Computed values

* amorphous Ga-Zn oxide (Ga:Zn = 5:1), O atom (neighbours Ga at 1.87 Å (which has 4 O), Ga at 1.91 Å (4 O), Ga at 1.93 Å (4 O); 1.81 Å from the defect) at an O vacancy (charge +2; the missing O was bonded to 2 Ga and 2 Zn; nearest metals Ga at 2.2 Å, Ga at 2.4 Å, Zn at 2.5 Å, Zn at 2.7 Å and Ga at 3.0 Å), 1 eV broadening, energy scale calibrated to ZnO's measured peak: r2SCAN with a full core hole (remark: such values missed their lab check; a learned potential made the glass; includes a lasting rearrangement of the glass) O K-edge XANES onset energy at σ = 0.25 Mb 533.28 eV, center of mass of the O K-edge XAS spectrum between 528 and 548 eV 538.45 eV, O K-edge XAS peak position (1st of 2 peaks) 534.4 eV, energy of the 2nd of 2 peaks in the O K-edge XANES 537.8 eV
* amorphous In-Ga-Zn oxide (In:Ga:Zn = 3:2:1), O atom (neighbours In at 2.16 Å (which has 5 O), In at 2.17 Å (6 O), In at 2.28 Å (4 O), In at 2.59 Å (5 O); 3.4 Å from the defect) at an O vacancy (charge 0; the missing O was bonded to 2 In and 2 Ga; nearest metals In at 2.1 Å, In at 2.1 Å, Ga at 2.1 Å, Ga at 2.4 Å and In at 3.5 Å), 1 eV broadening, energy scale calibrated to ZnO's measured peak: r2SCAN with half a core hole (remark: such values missed their lab check; a learned potential made the glass) O K-edge XANES onset energy at σ = 0.25 Mb 529.92 eV, center of mass of the O K-edge XAS spectrum between 528 and 548 eV 537.75 eV, O K-edge XAS peak position (1st of 4 peaks) 532.8 eV, energy of the 2nd of 4 peaks in the O K-edge XANES 535.1 eV, O K-edge photoabsorption peak location (no. 3 of 4) 537.3 eV, O K-edge XANES peak energy (peak 4 of 4) 543.2 eV
* a-Ga-Zn-O (cation ratio Ga:Zn = 1:2), O atom (neighbours Ga at 1.83 Å (which has 4 O), Zn at 1.91 Å (4 O), Zn at 1.91 Å (4 O)), defect-free melt-quenched model 7, after rearrangement to a lower-energy configuration, 1 eV broadening, energies calibrated against the measured peak of ZnO: r2SCAN with half a core hole (remark: such values missed their lab check; a learned potential made the glass) O K-edge XANES onset energy at σ = 0.25 Mb 532.26 eV, center of mass of the O K-edge XAS spectrum between 528 and 548 eV 539.20 eV, O K-edge XAS peak position (1st of 3 peaks) 536.6 eV, energy of the 2nd of 3 peaks in the O K-edge XANES 539.6 eV, O K-edge photoabsorption peak location (no. 3 of 3) 545.5 eV
* a-In-Zn-O (cation ratio In:Zn = 1:2), O atom (of a hydroxyl; neighbours Zn at 2.04 Å (which has 4 O), In at 2.17 Å (6 O), In at 2.24 Å (5 O); H at 0.979 Å; 0.98 Å from the defect) at interstitial H (charge +1; as a hydroxyl; nearest metals Zn at 2.5 Å, In at 2.5 Å, In at 2.7 Å, In at 2.7 Å and In at 2.8 Å), 1 eV line broadening, absolute energy scale set by the measured peak of ZnO: LAK with a full core hole on r2SCAN geometries (remark: such values missed their lab check; a learned potential made the glass) O K-edge XANES onset energy at σ = 0.25 Mb 533.94 eV, center of mass of the O K-edge XAS spectrum between 528 and 548 eV 539.54 eV, O K-edge XAS peak position (1st of 2 peaks) 536.3 eV, energy of the 2nd of 2 peaks in the O K-edge XANES 538.8 eV